Relaxed structures from a DFT study of Be on Ga's site at the threading edge (a-type) dislocation in GaN (P63mc)

They can include metastable forms and reference structures, such as a clean host or a free molecule. Learned potentials proposed many of the starting structures, and made any amorphous part.

The defect in the dipole's cell (BeGa339N340, charge -1), relaxed in r2SCAN:
680
Lattice="27.1054 0 -0.0001 1.511 27.6512 -0.0001 0 0 10.3674" pbc="T T T"
Ga 16.186 1.61 0.001
Ga 19.52 1.551 0
Ga 22.862 1.599 0.001
Ga 26.252 1.749 0.001
Ga 12.815 1.764 0.001
Ga 2.558 1.93 0.001
Ga 9.424 1.942 0
Ga 17.88 4.291 0.001
Ga 21.163 4.278 0.001
Ga 24.468 4.351 -0.001
Ga 4.123 4.734 0.002
Ga 7.866 4.753 0.003
Ga 19.522 7.013 0.002
Ga 22.721 7.034 0.002
Ga 16.332 7.076 0.001
Ga 25.912 7.146 -0.001
Ga 17.973 9.808 0.005
Ga 21.074 9.773 0.005
Ga 14.909 9.947 0.003
Ga 24.167 9.852 0.006
Ga 27.197 10.048 0.003
Ga 11.894 10.137 0.002
Ga 19.518 12.545 0.006
Ga 22.581 12.567 0.006
Ga 16.494 12.697 0.004
Ga 25.591 12.768 0.003
Ga 13.498 12.903 0.001
Ga 1.447 13.063 0
Ga 10.524 13.136 0
Ga 4.456 13.278 -0.001
Ga 21.038 15.258 0.004
Ga 18.051 15.425 0.003
Ga 24.021 15.468 0.003
Ga 15.076 15.669 0.002
Ga 26.984 15.772 0.002
Ga 12.075 15.872 0.001
Ga 2.9 15.982 0.001
Ga 9.042 16.036 0.001
Ga 5.974 16.077 0
Ga 19.647 18.095 0
Ga 22.416 18.112 0.001
Ga 16.73 18.418 0.006
Ga 25.33 18.479 0.006
Ga 13.694 18.609 0.003
Ga 1.277 18.686 0.003
Ga 7.506 18.852 0.047
Ga 18.846 21.11 0.002
Ga 23.213 21.133 0.001
Ga 15.566 21.285 -0.001
Ga 12.32 21.444 -0.001
Ga 5.923 21.54 0.046
Ga 9.085 21.524 0.046
Ga 21.031 23.696 0.006
Ga 17.521 23.893 0.004
Ga 24.549 23.911 0.004
Ga 14.134 24.071 -0.001
Ga 27.957 24.095 -0.001
Ga 4.211 24.228 -0.001
Ga 10.794 24.212 0
Ga 19.343 26.489 0
Ga 22.72 26.491 0
Ga 15.935 26.657 0.002
Ga 26.144 26.66 0.002
Ga 2.45 26.833 0.001
Ga 12.546 26.83 0.001
N 21.078 9.779 1.95
N 24.171 9.859 1.949
N 27.211 10.055 1.946
N 11.877 10.15 1.948
N 3.036 10.382 1.926
N 8.943 10.425 1.926
N 5.988 10.658 1.902
N 19.526 12.56 1.942
N 22.573 12.582 1.941
N 16.503 12.706 1.945
N 25.582 12.776 1.943
N 13.509 12.919 1.946
N 1.436 13.07 1.939
N 10.532 13.147 1.939
N 4.44 13.306 1.93
N 7.527 13.327 1.93
N 21.037 15.292 1.924
N 18.047 15.43 1.936
N 24.023 15.472 1.935
N 15.083 15.687 1.946
N 26.974 15.784 1.942
N 12.088 15.885 1.942
N 2.886 15.995 1.938
N 5.975 16.096 1.938
N 9.053 16.058 1.938
N 19.572 18.108 1.914
N 22.487 18.125 1.913
N 16.692 18.44 1.943
N 25.365 18.497 1.941
N 13.682 18.622 1.944
N 1.286 18.695 1.942
N 4.381 18.802 1.935
N 10.624 18.759 1.936
N 18.585 21.153 1.932
N 23.467 21.173 1.931
N 26.587 21.339 1.949
N 2.7 21.477 1.95
N 19.521 1.53 1.966
N 16.19 1.587 1.967
N 22.858 1.573 1.967
N 12.815 1.744 1.966
N 26.253 1.723 1.966
N 2.561 1.909 1.968
N 9.421 1.925 1.969
N 5.995 2.087 1.975
N 17.881 4.277 1.963
N 21.165 4.263 1.963
N 24.474 4.333 1.964
N 14.584 4.371 1.964
N 0.731 4.495 1.966
N 11.241 4.536 1.967
N 4.168 4.709 1.974
N 7.818 4.728 1.975
N 19.524 7.009 1.958
N 22.734 7.03 1.958
N 16.322 7.074 1.958
N 25.955 7.144 1.958
N 13.12 7.215 1.959
N 2.093 7.362 1.955
N 9.892 7.416 1.956
N 5.211 7.8 1.954
N 6.781 7.811 1.954
N 17.977 9.816 1.95
N 14.906 9.956 1.951
N 7.511 18.938 1.978
N 15.483 21.298 1.95
N 12.292 21.442 1.95
N 5.997 21.495 1.983
N 9.013 21.481 1.984
N 21.03 23.637 1.982
N 17.51 23.883 1.969
N 24.56 23.897 1.969
N 14.13 24.058 1.96
N 27.962 24.076 1.96
N 4.215 24.206 1.958
N 10.791 24.194 1.959
N 7.507 24.27 1.951
N 19.349 26.459 1.971
N 22.715 26.459 1.971
N 15.937 26.635 1.967
N 26.143 26.633 1.966
N 2.449 26.806 1.964
N 12.547 26.808 1.965
N 5.832 26.966 1.965
N 9.178 26.966 1.965
Ga 19.914 19.935 2.497
Ga 22.142 19.951 2.496
Ga 17.848 0.671 2.592
Ga 21.193 0.669 2.592
Ga 14.467 0.823 2.594
Ga 24.589 0.819 2.594
Ga 0.894 0.99 2.594
Ga 11.078 0.994 2.594
Ga 4.309 1.163 2.591
Ga 7.679 1.164 2.591
Ga 16.215 3.436 2.594
Ga 19.52 3.378 2.594
Ga 22.832 3.419 2.594
Ga 12.877 3.585 2.594
Ga 26.189 3.561 2.594
Ga 2.485 3.748 2.598
Ga 9.497 3.766 2.598
Ga 5.995 3.963 2.599
Ga 17.907 6.122 2.596
Ga 21.135 6.106 2.596
Ga 14.683 6.216 2.594
Ga 24.375 6.175 2.595
Ga 0.531 6.332 2.594
Ga 11.447 6.379 2.593
Ga 3.82 6.533 2.594
Ga 8.174 6.555 2.595
Ga 19.519 8.848 2.598
Ga 16.4 8.917 2.599
Ga 22.651 8.868 2.599
Ga 25.759 8.981 2.599
Ga 13.321 9.061 2.598
Ga 1.703 9.19 2.599
Ga 10.29 9.252 2.598
Ga 4.612 9.56 2.592
Ga 7.378 9.577 2.591
Ga 17.977 11.65 2.598
Ga 21.058 11.609 2.598
Ga 24.133 11.691 2.598
Ga 14.942 11.802 2.597
Ga 27.155 11.899 2.595
Ga 11.941 12.007 2.593
Ga 3.013 12.208 2.592
Ga 8.971 12.253 2.591
Ga 5.99 12.419 2.591
Ga 19.511 14.378 2.595
Ga 22.576 14.399 2.595
Ga 16.496 14.542 2.594
Ga 25.586 14.609 2.593
Ga 13.518 14.772 2.592
Ga 1.444 14.905 2.592
Ga 10.518 14.991 2.589
Ga 4.459 15.121 2.591
Ga 7.507 15.143 2.589
Ga 21.036 17.09 2.579
Ga 18.055 17.25 2.59
Ga 24.016 17.291 2.59
Ga 15.124 17.536 2.593
Ga 26.943 17.623 2.593
Ga 12.101 17.728 2.589
Ga 2.874 17.823 2.59
Ga 5.987 17.949 2.58
Ga 9.018 17.913 2.579
Ga 16.974 20.264 2.588
Ga 25.089 20.314 2.588
Ga 1.138 20.521 2.584
Ga 13.835 20.456 2.584
Ga 4.373 20.634 2.576
Be 7.507 20.64 2.585
Ga 10.625 20.594 2.576
Ga 19.155 22.911 2.593
Ga 22.909 22.929 2.593
Ga 15.753 23.116 2.585
Ga 26.326 23.153 2.585
Ga 2.58 23.301 2.583
Ga 5.897 23.322 2.578
Ga 9.11 23.31 2.578
Ga 12.415 23.269 2.583
Ga 21.031 25.542 2.589
Ga 17.595 25.716 2.591
Ga 24.476 25.727 2.591
Ga 14.197 25.889 2.59
Ga 27.893 25.904 2.591
Ga 4.18 26.04 2.589
Ga 10.824 26.03 2.588
Ga 7.505 26.095 2.588
N 7.503 20.654 4.42
N 17.912 6.126 4.549
N 21.128 6.112 4.549
N 14.709 6.216 4.548
N 24.35 6.18 4.548
N 0.449 6.323 4.544
N 11.533 6.365 4.544
N 3.563 6.491 4.524
N 8.437 6.512 4.524
N 19.516 8.842 4.543
N 16.402 8.906 4.542
N 22.644 8.862 4.542
N 13.34 9.043 4.54
N 25.743 8.969 4.54
N 1.664 9.168 4.534
N 10.332 9.226 4.535
N 4.54 9.541 4.504
N 7.454 9.558 4.504
N 17.968 11.632 4.537
N 21.057 11.594 4.537
N 24.141 11.674 4.536
N 14.937 11.783 4.539
N 27.159 11.882 4.536
N 11.941 11.981 4.537
N 3.006 12.196 4.524
N 8.978 12.238 4.524
N 5.99 12.374 4.512
N 19.499 14.349 4.526
N 22.589 14.37 4.526
N 16.492 14.527 4.534
N 25.591 14.597 4.532
N 13.516 14.748 4.537
N 1.446 14.89 4.532
N 10.52 14.963 4.531
N 4.456 15.087 4.526
N 7.5 15.108 4.525
N 21.038 17.014 4.496
N 18.083 17.245 4.519
N 23.991 17.288 4.519
N 15.147 17.519 4.538
N 26.921 17.612 4.536
N 12.119 17.71 4.537
N 2.857 17.807 4.534
N 5.948 17.889 4.527
N 9.049 17.852 4.527
N 20.245 19.857 4.546
N 21.815 19.868 4.545
N 17.131 20.251 4.546
N 24.936 20.305 4.544
N 13.901 20.452 4.545
N 28.181 20.522 4.544
N 4.296 20.633 4.535
N 10.701 20.588 4.536
N 2.558 23.328 4.548
N 12.436 23.292 4.549
N 5.866 23.399 4.542
N 9.141 23.385 4.543
N 17.845 0.696 4.56
N 21.196 0.696 4.56
N 14.47 0.849 4.558
N 24.586 0.85 4.557
N 0.888 1.026 4.559
N 11.083 1.025 4.559
N 4.313 1.203 4.562
N 7.675 1.203 4.563
N 19.519 3.395 4.556
N 22.829 3.44 4.555
N 16.216 3.453 4.555
N 12.887 3.601 4.556
N 26.178 3.583 4.556
N 2.47 3.765 4.563
N 9.512 3.779 4.563
N 5.995 4.026 4.575
N 19.206 22.938 4.565
N 22.86 22.957 4.564
N 15.781 23.129 4.555
N 26.299 23.17 4.554
N 21.031 25.577 4.566
N 17.602 25.739 4.56
N 24.468 25.754 4.559
N 14.205 25.917 4.556
N 27.884 25.937 4.555
N 4.172 26.086 4.555
N 7.505 26.132 4.554
N 10.831 26.072 4.555
Ga 4.885 7.717 5.088
Ga 7.112 7.734 5.089
Ga 7.507 18.861 5.132
Ga 5.933 21.534 5.13
Ga 9.077 21.519 5.131
Ga 16.186 1.61 5.184
Ga 19.52 1.551 5.184
Ga 22.862 1.599 5.184
Ga 26.252 1.749 5.184
Ga 12.815 1.765 5.184
Ga 2.558 1.93 5.184
Ga 9.424 1.942 5.184
Ga 5.995 2.116 5.181
Ga 17.88 4.291 5.184
Ga 21.163 4.278 5.184
Ga 14.589 4.384 5.182
Ga 24.468 4.351 5.183
Ga 0.713 4.507 5.18
Ga 11.261 4.545 5.179
Ga 4.123 4.734 5.186
Ga 7.866 4.752 5.186
Ga 19.522 7.013 5.186
Ga 22.721 7.035 5.185
Ga 16.332 7.076 5.184
Ga 25.912 7.146 5.183
Ga 13.165 7.212 5.181
Ga 1.947 7.354 5.182
Ga 10.042 7.404 5.182
Ga 17.973 9.808 5.189
Ga 21.074 9.774 5.189
Ga 14.909 9.947 5.187
Ga 24.167 9.852 5.189
Ga 27.197 10.047 5.187
Ga 11.894 10.137 5.185
Ga 3.014 10.381 5.181
Ga 8.968 10.423 5.18
Ga 5.991 10.581 5.168
Ga 19.518 12.545 5.19
Ga 22.581 12.567 5.19
Ga 16.495 12.697 5.187
Ga 25.591 12.768 5.187
Ga 13.499 12.902 5.185
Ga 1.447 13.062 5.184
Ga 10.524 13.135 5.182
Ga 4.455 13.276 5.181
Ga 7.514 13.299 5.18
Ga 21.038 15.258 5.187
Ga 18.051 15.425 5.187
Ga 24.021 15.468 5.187
Ga 15.076 15.669 5.185
Ga 26.984 15.772 5.185
Ga 12.076 15.871 5.183
Ga 2.9 15.981 5.183
Ga 9.043 16.034 5.179
Ga 5.973 16.075 5.178
Ga 19.647 18.095 5.184
Ga 22.416 18.112 5.184
Ga 16.731 18.418 5.189
Ga 25.329 18.479 5.189
Ga 13.695 18.609 5.185
Ga 1.276 18.687 5.185
Ga 4.386 18.802 5.178
Ga 10.615 18.754 5.179
Ga 18.846 21.11 5.186
Ga 23.212 21.133 5.184
Ga 15.567 21.285 5.181
Ga 26.507 21.332 5.181
Ga 12.322 21.443 5.177
Ga 2.671 21.484 5.176
Ga 21.031 23.696 5.189
Ga 17.521 23.893 5.188
Ga 24.549 23.912 5.188
Ga 14.134 24.071 5.181
Ga 27.957 24.095 5.181
Ga 4.211 24.229 5.177
Ga 10.794 24.214 5.177
Ga 7.506 24.273 5.176
Ga 19.344 26.489 5.183
Ga 22.72 26.491 5.183
Ga 15.935 26.657 5.185
Ga 26.144 26.661 5.185
Ga 2.449 26.834 5.183
Ga 12.546 26.831 5.183
Ga 5.837 26.985 5.181
Ga 9.173 26.984 5.181
N 19.521 1.53 7.15
N 12.816 1.745 7.15
N 26.252 1.725 7.15
N 17.881 4.278 7.147
N 21.165 4.263 7.146
N 24.473 4.334 7.147
N 14.585 4.371 7.148
N 0.731 4.495 7.15
N 19.524 7.009 7.141
N 22.734 7.03 7.141
N 16.322 7.074 7.142
N 25.955 7.144 7.142
N 13.12 7.214 7.142
N 2.093 7.362 7.139
N 9.892 7.415 7.139
N 5.211 7.799 7.137
N 6.781 7.81 7.138
N 17.977 9.816 7.134
N 21.078 9.779 7.134
N 24.171 9.859 7.133
N 14.906 9.956 7.134
N 11.878 10.149 7.131
N 27.211 10.055 7.13
N 3.035 10.38 7.11
N 8.943 10.423 7.109
N 5.988 10.655 7.086
N 19.526 12.56 7.125
N 22.573 12.582 7.124
N 16.503 12.706 7.129
N 25.582 12.776 7.126
N 13.509 12.919 7.13
N 1.436 13.07 7.122
N 10.533 13.142 7.122
N 4.438 13.299 7.113
N 7.527 13.32 7.112
N 21.037 15.292 7.108
N 18.047 15.43 7.12
N 24.022 15.472 7.118
N 15.083 15.687 7.129
N 26.974 15.784 7.126
N 12.088 15.883 7.125
N 2.886 15.993 7.121
N 9.057 16.04 7.12
N 5.971 16.077 7.12
N 19.573 18.108 7.097
N 22.487 18.125 7.097
N 16.692 18.441 7.127
N 25.364 18.498 7.125
N 13.684 18.623 7.127
N 1.285 18.696 7.125
N 4.385 18.804 7.124
N 7.51 18.829 7.096
N 10.621 18.76 7.125
N 18.587 21.153 7.115
N 23.465 21.174 7.114
N 15.489 21.299 7.133
N 26.582 21.34 7.132
N 12.311 21.447 7.132
N 2.683 21.482 7.131
N 5.904 21.548 7.102
N 9.108 21.535 7.103
N 14.134 24.061 7.143
N 27.958 24.079 7.143
N 4.202 24.219 7.14
N 10.804 24.207 7.141
N 7.507 24.266 7.14
N 26.142 26.635 7.15
N 2.445 26.811 7.147
N 12.551 26.812 7.148
N 5.831 26.966 7.148
N 9.179 26.967 7.149
N 16.191 1.587 7.151
N 22.858 1.573 7.151
N 2.56 1.91 7.152
N 9.421 1.925 7.152
N 5.995 2.087 7.158
N 11.242 4.536 7.15
N 4.168 4.708 7.158
N 7.818 4.728 7.159
N 21.03 23.638 7.166
N 17.511 23.884 7.153
N 24.558 23.898 7.152
N 19.35 26.46 7.155
N 22.714 26.46 7.155
N 15.938 26.636 7.15
Ga 19.914 19.935 7.681
Ga 22.142 19.951 7.68
Ga 17.849 0.671 7.776
Ga 21.193 0.669 7.776
Ga 14.468 0.824 7.777
Ga 24.588 0.82 7.777
Ga 0.892 0.994 7.778
Ga 11.081 0.998 7.778
Ga 4.309 1.164 7.775
Ga 7.679 1.166 7.775
Ga 16.215 3.436 7.778
Ga 19.52 3.378 7.778
Ga 22.832 3.42 7.778
Ga 12.878 3.586 7.778
Ga 26.188 3.562 7.778
Ga 2.485 3.748 7.782
Ga 9.497 3.767 7.782
Ga 5.995 3.963 7.783
Ga 17.907 6.122 7.779
Ga 21.135 6.106 7.779
Ga 14.684 6.216 7.778
Ga 24.375 6.175 7.779
Ga 0.531 6.332 7.777
Ga 11.447 6.378 7.777
Ga 3.82 6.532 7.778
Ga 8.174 6.555 7.779
Ga 19.519 8.848 7.782
Ga 16.4 8.917 7.782
Ga 22.651 8.868 7.782
Ga 25.759 8.981 7.783
Ga 13.322 9.06 7.782
Ga 1.703 9.189 7.783
Ga 10.29 9.251 7.782
Ga 4.612 9.558 7.775
Ga 7.378 9.576 7.774
Ga 17.978 11.65 7.782
Ga 21.058 11.609 7.781
Ga 24.133 11.691 7.781
Ga 14.942 11.802 7.78
Ga 27.155 11.899 7.778
Ga 11.943 12.004 7.777
Ga 3.011 12.204 7.777
Ga 8.972 12.249 7.775
Ga 5.989 12.415 7.775
Ga 19.511 14.378 7.779
Ga 22.576 14.399 7.778
Ga 16.496 14.541 7.778
Ga 25.585 14.609 7.777
Ga 13.52 14.771 7.776
Ga 1.442 14.904 7.776
Ga 10.524 14.98 7.774
Ga 4.452 15.109 7.776
Ga 7.507 15.131 7.774
Ga 21.036 17.09 7.763
Ga 18.055 17.249 7.774
Ga 24.016 17.291 7.773
Ga 15.125 17.535 7.777
Ga 26.942 17.622 7.777
Ga 12.107 17.725 7.772
Ga 2.869 17.82 7.773
Ga 5.966 17.906 7.77
Ga 9.039 17.872 7.77
Ga 16.978 20.264 7.772
Ga 25.086 20.314 7.772
Ga 1.127 20.52 7.769
Ga 13.848 20.455 7.769
Ga 4.326 20.635 7.766
Ga 10.673 20.595 7.766
Ga 7.504 20.65 7.758
Ga 19.156 22.911 7.777
Ga 22.908 22.929 7.776
Ga 15.756 23.118 7.769
Ga 26.323 23.154 7.769
Ga 2.57 23.306 7.769
Ga 12.425 23.274 7.769
Ga 5.87 23.364 7.767
Ga 9.138 23.352 7.767
Ga 21.031 25.542 7.773
Ga 17.596 25.717 7.775
Ga 24.475 25.728 7.775
Ga 14.2 25.891 7.774
Ga 27.89 25.906 7.775
Ga 10.831 26.041 7.773
Ga 4.173 26.051 7.773
Ga 7.506 26.1 7.772
N 17.845 0.696 9.744
N 21.196 0.696 9.744
N 14.47 0.849 9.742
N 24.586 0.85 9.741
N 0.889 1.025 9.743
N 11.083 1.024 9.743
N 4.313 1.202 9.746
N 7.675 1.202 9.746
N 19.519 3.395 9.739
N 22.829 3.44 9.739
N 16.216 3.453 9.739
N 12.887 3.601 9.739
N 26.179 3.582 9.739
N 2.471 3.764 9.746
N 9.512 3.779 9.747
N 17.912 6.126 9.733
N 21.128 6.112 9.733
N 14.709 6.216 9.732
N 24.35 6.18 9.732
N 0.449 6.323 9.728
N 11.533 6.365 9.728
N 3.563 6.491 9.708
N 8.437 6.512 9.708
N 19.516 8.842 9.727
N 16.402 8.906 9.726
N 22.644 8.862 9.726
N 13.34 9.043 9.724
N 25.743 8.969 9.723
N 1.664 9.169 9.718
N 10.332 9.226 9.719
N 4.54 9.541 9.688
N 7.454 9.558 9.688
N 17.968 11.632 9.721
N 21.057 11.594 9.721
N 24.141 11.674 9.72
N 14.937 11.784 9.722
N 27.16 11.882 9.719
N 11.94 11.982 9.721
N 3.007 12.196 9.708
N 8.978 12.239 9.708
N 5.99 12.375 9.696
N 19.499 14.349 9.71
N 22.589 14.37 9.71
N 16.492 14.528 9.717
N 25.592 14.597 9.716
N 13.515 14.749 9.721
N 1.446 14.891 9.715
N 10.519 14.965 9.716
N 4.457 15.089 9.711
N 7.5 15.109 9.709
N 21.038 17.014 9.68
N 18.083 17.246 9.703
N 23.991 17.289 9.702
N 15.146 17.519 9.722
N 26.922 17.612 9.719
N 12.117 17.71 9.718
N 2.858 17.808 9.715
N 5.96 17.897 9.716
N 9.037 17.86 9.717
N 20.245 19.858 9.73
N 21.815 19.868 9.729
N 17.131 20.251 9.73
N 24.936 20.305 9.729
N 13.899 20.452 9.73
N 28.182 20.522 9.728
N 4.307 20.639 9.724
N 10.689 20.595 9.725
N 7.502 20.656 9.696
N 19.206 22.938 9.749
N 22.86 22.957 9.748
N 15.781 23.128 9.739
N 26.299 23.169 9.738
N 2.558 23.328 9.732
N 12.436 23.291 9.733
N 5.866 23.386 9.73
N 9.14 23.372 9.731
N 17.602 25.739 9.744
N 24.468 25.754 9.743
N 14.205 25.917 9.74
N 27.884 25.937 9.739
N 4.173 26.084 9.739
N 7.505 26.131 9.735
N 10.83 26.071 9.74
N 5.995 4.026 9.759
N 21.031 25.577 9.75
Ga 4.885 7.718 10.272
Ga 7.112 7.734 10.273
Ga 5.995 2.116 10.365
Ga 14.589 4.384 10.366
Ga 0.713 4.507 10.364
Ga 11.26 4.545 10.363
Ga 13.165 7.212 10.365
Ga 1.947 7.354 10.366
Ga 10.042 7.405 10.365
Ga 3.015 10.381 10.365
Ga 8.968 10.424 10.364
Ga 5.991 10.582 10.352
Ga 7.514 13.3 10.366
Ga 4.386 18.803 10.364
Ga 10.615 18.754 10.365
Ga 26.508 21.332 10.366
Ga 2.672 21.484 10.366
Ga 7.506 24.273 10.362
Ga 5.837 26.984 10.366
Ga 9.173 26.983 10.366
